First-principles data

hydroxylated monoclinic HfO2(-111) surface (2.3 terminal OH/nm², 2.3 bridging OH/nm²), Hf atom (in C9H17HfN2O3; bonded to 2 N and 5 C, and to 2 O of the surface) of the adsorbed product of the step O-Hf(C5H5)(NMe2)2* + O3 → O-Hf(C5H5)(NMe2)(NMeCH2-OOOH)* (earlier: HfCp(NMe2)3 binds at O-H and loses NMe2 as HNMe2), adsorption density 0.76 nm⁻²
functional: PBEsol ΔSCF on r2SCAN+rVV10 geometries
remark: not checked against measurements; the product may have lower forms; less sure for a transition metal in a compound
Hf 4f7/2 core-level shift relative to Hf bonded to 3 N and 5 C in gas-phase HfCp(NMe2)3: 0.72 eV